{"formula": "Er2Mn2O7 pyrochlore", "xc": "r2SCAN meta-GGA", "remark": "4f moments left out", "resultant moment per magnetic site with spin orientations relaxed [μB]": 3.00, "magnetisation with non-collinear order allowed [T]": 0.59}